First-principles data

At the RPBE//rev-vdW-DF2 level, CH₃CCH₂* on Cu(111) (remark: the same calculation in rev-vdW-DF2 missed its lab check) shows a formation energy (against CH4(g) and H2(g)) of 4.48 eV.

According to HSE06, the (V_O–V_Mg) defect complex in MgO (magnesium oxide) (in its lowest form at each charge) (remark: the supercell may bias an open shell's anisotropy; not checked against measurements) has a transition level above the valence band top at a hydrostatic volume change of -1.5% (-1/-2) of 5.037 eV, a transition level above the valence band top at a hydrostatic volume change of +1.5% (-1/-2) of 4.945 eV, a transition level above the valence band top at -2% biaxial strain in the (001) plane in the most favourable orientation (-1/-2) of 5.027 eV, a transition level above the valence band top at +2% biaxial strain in the (001) plane in the most favourable orientation (-1/-2) of 4.900 eV, a transition level above the valence band top at -1% strain under uniaxial stress along [110] in the most favourable orientation (-1/-2) of 4.981 eV and a transition level above the valence band top at +1% strain under uniaxial stress along [110] in the most favourable orientation (-1/-2) of 4.934 eV.

At the LAK on r2SCAN geometries level, a Ga atom (neighbours O at 1.82, 1.85 and 1.87 Å; nearest metal In at 3.10 Å; 1.72 Å from the defect) with the most spin in its sphere at an O vacancy (charge +1; the missing O was bonded to 1 In, 1 Ga and 1 Zn; nearest metals Ga at 1.7 Å, In at 2.3 Å, Zn at 2.4 Å, In at 2.9 Å and Zn at 3.2 Å) in amorphous 4:2:3 indium-gallium-zinc oxide (remark: not checked against measurements; a learned potential made the glass; it may ionize in a larger cell; the isotropic part lacks core polarization; this form is never the stable one in HSE06) shows an isotropic ⁶⁹Ga hyperfine coupling of 1768 MHz, a principal ⁶⁹Ga hyperfine value (smallest in size) of 1702 MHz, a principal ⁶⁹Ga hyperfine value (middle in size) of 1705 MHz and a principal ⁶⁹Ga hyperfine value (largest in size) of 1898 MHz.

According to r2SCAN + Boltzmann transport with a constant relaxation time, orthorhombic YPd₂Ge in Pnma (r2SCAN structure, axes c < b < a) (remark: this method missed its lab check on Hall coefficients for a constant mean free path; so anisotropic that a polycrystal's value can lie far from the mean) has an ordinary weak-field Hall coefficient at 295 K (negative if electron-like) (field along a) of -12.4 ×10⁻¹⁰ m³/C, an ordinary weak-field Hall coefficient at 295 K (negative if electron-like) (field along b) of 3.01 ×10⁻¹⁰ m³/C, an ordinary weak-field Hall coefficient at 295 K (negative if electron-like) (field along c) of -9.48 ×10⁻¹⁰ m³/C and an ordinary weak-field Hall coefficient at 295 K (negative if electron-like) (averaged over directions) of -6.29 ×10⁻¹⁰ m³/C.

According to transition-state theory on optB88-vdW//r2SCAN+rVV10, the reaction Ru(tmm)(CO)3 → C7H5O3Ru* + H* (by C-H scission; Ru(tmm)(CO)3 = tricarbonyl(trimethylenemethane)ruthenium) at a full inhibitor layer of ethanol (bound by EtOH → C2H5O* + ½ H2; 5.4 per nm²), less one molecule per cell, on clean cobalt (0001) surface (1.47 nm² cell, gas at 10 Pa) (remark: not checked against measurements; assumes that the H is carried off; from a constrained structure, not a true saddle; the inhibitors move aside, over an unknown barrier; the reference layer relaxed to a lower form; the top may be a constrained point on the way into the layer; with estimated vibrations) has a log10 of the net rate per site in s⁻¹, ignoring competing reactions (150 °C) of -6.3, a log10 of the net rate per site in s⁻¹, ignoring competing reactions (250 °C) of -5.5 and a log10 of the net rate per site in s⁻¹, ignoring competing reactions (350 °C) of -4.9.

According to scalar-relativistic Hartree-Fock, a single gas-phase pair of neutral Be and Na atoms (lowest electronic state found, relative to the separate atoms) (remark: not checked against measurements) has an interaction energy (0.05 Å apart) of 9152.4 eV, an interaction energy (0.07 Å apart) of 5876.6 eV, an interaction energy (0.1 Å apart) of 3535.7 eV, an interaction energy (0.125 Å apart) of 2496.5 eV, an interaction energy (0.15 Å apart) of 1838.0 eV and an interaction energy (0.2 Å apart) of 1089.2 eV.

According to r2SCAN + SOC, θ-CuAl2 in I4/mcm (remark: not checked against measurements) has a ballistic conductance per area (across the (001) plane) of 1.10 ×10¹⁵ S/m², a ballistic conductance per area (across the (100) plane) of 0.931 ×10¹⁵ S/m², a ballistic conductance per area (across the (110) plane) of 0.892 ×10¹⁵ S/m², a ballistic conductance per area (across the (101) plane) of 0.977 ×10¹⁵ S/m², a ballistic conductance per area (across the (111) plane) of 0.970 ×10¹⁵ S/m² and a ballistic conductance per area (mean over all planes) of 0.959 ×10¹⁵ S/m².

At the TASK level, interstitial H near the a-Al₂O₃/a-In₃GaZn₂O₈ interface (3.2 Å into the amorphous Al2O3 from interface 1, bonded to 1 O at charge +1, bonded to 3 Al at charge -1) (remark: one site in one model; a metastable level in HSE06; the same calculation in HSE06 missed its lab check) shows a transition level above valence band of amorphous In3GaZn2O8 (0/-1) of 1.35 eV.

At the RPBE on r2SCAN+rVV10 geometries level, a shorted capacitor of wurtzite GaN (0001) between B-ended ZrB2(0001) electrodes (8 cation planes thick, AlB2-type ZrB2 strained to fit the film, abrupt single-domain model) (remark: not checked against measurements; sensitive to the k-mesh; a band edge is near the Fermi level in r2SCAN+rVV10, so carriers may spill into the film) shows an out-of-plane electric field in the film (negative if it opposes the polarization) of 6.9 MV/cm.

According to HSE06 on r2SCAN geometries, a Zn atom (bonded to 4 O; 3.35 Å from the defect) at an O vacancy holding one H (charge +1; as H on metal; the missing O was bonded to 1 In, 1 Ga and 1 Zn; nearest metals Zn at 1.8 Å, Ga at 2.0 Å, In at 2.7 Å, Zn at 3.3 Å and Zn at 3.4 Å) in amorphous 5:1:6 indium-gallium-zinc oxide (remark: such values missed their lab check; a learned potential made the glass) has a quadrupole coupling C_Q of ⁶⁷Zn of 23.1 MHz.

At the r²SCAN level, the (V_Si–P_Si) defect complex in low quartz (silica) (charge -3, C1 symmetry, atom: the defect's P, with 4 O as neighbours) (remark: further local modes may be missing) shows an on-site force constant (stiffest axis, with all other atoms held) of 94.5 eV/Å², an on-site force constant (middle axis, with all other atoms held) of 50.0 eV/Å² and an on-site force constant (softest axis, with all other atoms held) of 47.4 eV/Å².

At the r2SCAN+rVV10 level, polar Pca2₁ ZrO₂ with cation-site fractions of 3.12% Ga and 3.12% Nb (stress-free, one quasi-random Zr30GaNbO64 cell, single domain, axis 1 the long one and 3 along the polarization as counted from fluorite) (remark: not checked against measurements) shows an elastic constant C44 of 83 GPa, an elastic constant C55 of 83 GPa and an elastic constant C66 of 118 GPa.

According to RPBE + transition-state theory with a kT/h prefactor, a carbon dangling bond back-bonded to three silicon atoms near the interface of SiO₂ on the polar basal faces of 4H-SiC (model #3) (0.8 Å into the 4H-SiC from interface 2, the C face, (000-1), of 4H-SiC against SiO2, total charge 0, reaction: C-H → bare C + H in a nearby bond) (remark: one path at one site in one model; the bonds that change differ from those named; the same calculation in HSE06 missed its lab check) has a log10 of the zero-point-corrected forward rate per second (at 125 °C) of -28.5, a log10 of the zero-point-corrected forward rate per second (at 400 °C) of -11.4, a log10 of the zero-point-corrected reverse rate per second (at 125 °C) of 10.9 and a log10 of the zero-point-corrected reverse rate per second (at 400 °C) of 11.9.

At the HSE06 on r2SCAN geometries level, a Ga atom (bonded to 4 O; 3.82 Å from the defect) at an O vacancy (charge 0; the missing O was bonded to 2 In and 1 Ga; nearest metals Ga at 1.6 Å, In at 2.2 Å, In at 2.6 Å, Ga at 3.0 Å and In at 3.6 Å) in amorphous In-Ga oxide (In:Ga = 3:1) (remark: such values missed their lab check; a learned potential made the glass; the sign means little, as η is near 1) shows a quadrupole coupling C_Q of ⁷¹Ga of -11.3 MHz.

According to transition-state theory on PBEsol with r2SCAN+rVV10's prefactor, one Al adatom on Si(111):Cl (one Cl on each surface Si) (remark: the same calculation in r2SCAN+rVV10 missed its lab check on barriers) has a rate per path of hopping in the easiest direction (25 °C) of 2.1e+09 s⁻¹, a rate per path of hopping in the easiest direction (100 °C) of 8.7e+09 s⁻¹, a rate per path of hopping in the easiest direction (250 °C) of 4.5e+10 s⁻¹ and a rate per path of hopping in the easiest direction (400 °C) of 1.1e+11 s⁻¹.

At the B2GP-PLYP-D3(BJ)//ωB97X-D3(BJ) level, the gas-phase dissociative electron attachment e⁻ + MoO(acac)2 → MoO(acac) + acac⁻ (acac: acetylacetonato) (remark: not checked against measurements; a ground state's spin is unsure) shows a thermochemical threshold energy at 0 K of 1.70 eV.

According to PBE0-D3(BJ)/SMD//B3LYP-D4, Si–N bond scission by aqueous HF/CH3COOH in the SiN_x model cluster Si(NHSiH₃)₂(OH)-NHSiH₃ (3 further explicit waters, etchant at 1 mol/L, its parts already together, an alternative to the lowest path found, associative path) (remark: this method missed its lab check; ωB97M-V's Si-N barriers are far below those from measured etch rates) has a Gibbs energy barrier at 25 °C (largest rise from the reactants or any minimum reached first) of 42.0 kJ/mol.

According to r²SCAN, an O atom (bonded to 3 In and 1 Ga; 3.36 Å from the defect) at an O vacancy holding two H (charge 0; as two H on metals; the missing O was bonded to 1 In, 1 Ga and 2 Zn; nearest metals Zn at 1.9 Å, Ga at 1.9 Å, Zn at 2.2 Å, In at 2.8 Å and Ga at 3.4 Å) in amorphous 3:1:2 indium-gallium-zinc oxide (remark: such values missed their lab check; a learned potential made the glass; the sign means little, as η is near 1) has a quadrupole coupling C_Q of ¹⁷O of -2.84 MHz and a field-gradient asymmetry η of 0.99.

At the PBE0-D3(BJ) level, the gas-phase reaction Co(MeCp)(C2H4)2 + NH3 → Co(NH2)(C2H4)2 + MeCpH (remark: not checked against measurements) shows a reaction enthalpy at 298 K of 114.2 kJ/mol and a reaction entropy at 298 K and 1 bar of 80 J/(mol K).

At the r2SCAN ΔSCF level, S on N's site next to interstitial F in wurtzite GaN in P63mc (charge 0, atom: Ga with 3 N at 1.92 to 1.93 Å and 1 S at 2.28 Å, 2.3 Å from the defect) (remark: such values missed their lab check, which had only other elements) shows a core-level Ga 2p binding-energy shift (relative to the perfect crystal) of 0.33 eV, an initial-state part of the Ga 2p shift (relative to the perfect crystal) of 0.45 eV and a final-state (screening) part of the Ga 2p shift (relative to the perfect crystal) of -0.12 eV.

At the r2SCAN with HSE06 band edges level, Cu_Si in 4H-silicon carbide in P6₃mc (on the 2b site with 4 C neighbours at a mean 1.89 Å) (remark: a further charge may be stable; this method missed its lab check) shows a highest stable charge of 0.00 e and a lowest stable charge of -3 e.

At the r2SCAN with semicore states level, an In atom (bonded to 5 O at 2.05 to 2.32 Å) in non-crystalline InGaZnO₄ (defect-free, quenched sample 4) (remark: such values missed their lab check, which had only other elements; a learned potential made the glass) shows a quadrupole coupling C_Q of ¹¹⁵In of 423 MHz.

At the r²SCAN level, Au at an W site in a-W₂C (mean over sites) (remark: a learned potential made the glass) shows a Bader charge of Au of -0.58 e, a Bader volume of Au of 18.2 Å³, a magnetic moment of Au of 0.0 μB and a distance from Au to its nearest atom of 2.34 Å.

According to detailed balance with unit sticking on r2SCAN+rVV10//rev-vdW-DF2, SiH₃CH₂CHCH₂ on Ni-terminated δ-Ni₂Si(100), indexed with b < a < c (remark: the same calculation in rev-vdW-DF2 missed its lab check on binding energies) has a log10 of the desorption rate constant in s⁻¹ (200 °C) of -14.4, a log10 of the desorption rate constant in s⁻¹ (300 °C) of -8.5 and a log10 of the desorption rate constant in s⁻¹ (400 °C) of -4.5.

According to rev-vdW-DF2, a 5-layer stack of WS2 in AbA BcB CaC AbA CaC stacking (sites lettered from the bottom, anions in capitals) (remark: not checked against measurements) has a valence band maximum relative to the vacuum above of -5.347 eV and a conduction band minimum relative to the vacuum above of -4.297 eV.

At the r²SCAN level, a Zn atom (bonded to 4 O; 3.08 Å from the defect) at an O vacancy holding two H (charge +2; as one H on metal and a hydroxyl; the missing O was bonded to 2 In and 1 Zn; nearest metals Zn at 1.9 Å, In at 2.0 Å, In at 2.3 Å, In at 3.2 Å and In at 3.4 Å) in amorphous In-Zn oxide (In:Zn = 1:1) (remark: not checked against measurements; a learned potential made the glass; without the cell's charged background, about 0.2 eV higher per unit of positive charge; with the core hole its sign may differ) shows an initial-state Zn 1s binding-energy shift (relative to its element's mean in the defect-free film) of -0.06 eV and an initial-state Zn 1s binding-energy shift (relative to the same atom without the defect) of 0.09 eV.

At the ωB97M-V//ωB97X-D3(BJ) level, the gas-phase dissociation RhCp(CO)(NCMe) → Rh(CO)(NCMe) + Cp (NCMe: acetonitrile) (remark: not checked against measurements) shows a bond dissociation energy at 0 K of 2.88 eV.

At the r²SCAN level, F_O in hexagonal lanthanum oxide in P3̄m1 (in its lowest form at each charge) (remark: not checked against measurements) shows a lowest principal value of the elastic dipole (positive if it expands the crystal) (charge +1, Fermi level at the valence band top) of 1.8 eV, a middle principal value of the elastic dipole (positive if it expands the crystal) (charge +1, Fermi level at the valence band top) of 1.9 eV and a highest principal value of the elastic dipole (positive if it expands the crystal) (charge +1, Fermi level at the valence band top) of 1.9 eV.

According to HSE06, Ga_C in diamond (carbon) (charge -1) has a distance from Ga to C (the 4 nearest C) of 1.77 Å and a stretching force constant between Ga and C (the 4 nearest C) of 27.8 eV/Å².

At the HSE06 on r2SCAN+rVV10 geometries level, HfO₂ with the monoclinic P21/c structure, Er acceptors on 6.25% of the cation sublattice, O-site vacancies (1.56%) providing charge compensation (stress-free, one quasi-random Hf30Er2O63 cell) (remark: not checked against measurements) shows an energy relative to the polar Pca21 phase of -62.9 meV per formula unit.

At the scalar-relativistic r2SCAN level, a single gas-phase pair of neutral F and Cs atoms (lowest electronic state found, the interaction energy over the bare nuclei's repulsion) (remark: not checked against measurements) shows a screening function (1.1 Å apart) of 0.00706, a screening function (1.2 Å apart) of 0.00454, a screening function (1.3 Å apart) of 0.00283, a screening function (1.4 Å apart) of 0.00164, a screening function (1.5 Å apart) of 0.000787 and a screening function (1.6 Å apart) of 0.000140.

According to rev-vdW-DF2, silicon adlayer on silicon-terminated TaSi₂(101̄2) (1.53 nm² cell) (remark: the surface itself rearranges) has a work function (11.8 per nm²) of 4.92 eV and a mean Bader charge per adsorbate (11.8 per nm²) of -0.04 e.